Calculated properties

## 4H-SiC (P63mc), Mg on Si's site next to P on Si's site, 4H polytype, charge +1, spin 1, on the quasi-cubic site of Si and the quasi-cubic site of Si, about C1 symmetry, nucleus: C with 4 Si at 1.88 to 1.90 Å, 2.88 Å from the atom with the most spin
PBEsol on HSE06 geometries results
isotropic ¹³C hyperfine coupling a: 4.05 MHz
axial ¹³C hyperfine coupling b (A∥ = a + 2b): 4.05 MHz
net spin on the atom (in its Voronoi cell): 0.078 electrons